[DFT (r2SCAN)] tetragonal Sr4Cu2Fe3O8Se2 (space group #139): Se 4p PDOS per atom integrated over occupied states = 5.0, centroid of the occupied Se 4p PDOS (E_F = 0) = -3.42 eV
[r2SCAN+rVV10] triclinic CdB3O3(OH)5·H2O (space group #2): O 2p PDOS per atom integrated over occupied states = 5.0, VBM-referenced center of mass of the occupied O 2p partial DOS = -3.17 eV
[DFT (r2SCAN)] hexagonal PdAg3Au2 (space group #191): Pd 4d PDOS per atom integrated over occupied states = 9.5, centroid of the occupied Pd 4d PDOS (E_F = 0) = -2.03 eV, Ag 4d PDOS per atom integrated over occupied states = 9.9, centroid of the occupied Ag 4d PDOS (E_F = 0) = -4.66 eV, Au 5d PDOS per atom integrated over occupied states = 9.8, centroid of the occupied Au 5d PDOS (E_F = 0) = -4.19 eV
[DFT (r2SCAN)] orthorhombic WB2 (space group #59): W 5d PDOS per atom integrated over occupied states = 4.8, centroid of the occupied W 5d PDOS (E_F = 0) = -3.62 eV, B 2p PDOS per atom integrated over occupied states = 2.4, centroid of the occupied B 2p PDOS (E_F = 0) = -4.74 eV